Simulation summary

Q: What does r²SCAN with HSE06 band edges give for substitutional Cu on the Ge site (CuGe) in zinc-blende GeSi (chemical potentials referenced to the elemental phases) (remark: not checked against measurements)?
A: The defect formation energy at mid-gap is 1.95 eV and the energetically most favorable charge state, Fermi level halfway between VBM and CBM is -1 e.

Task: estimate the rev-vdW-DF2 with HSE06 band edges result for substitutional S on the Sb site (SSb) in AlSb (chemical potentials referenced to the elemental phases) (remark: not checked against measurements).
Answer: defect formation energy at mid-gap -0.61 eV and energetically most favorable charge state, Fermi level halfway between VBM and CBM 1 e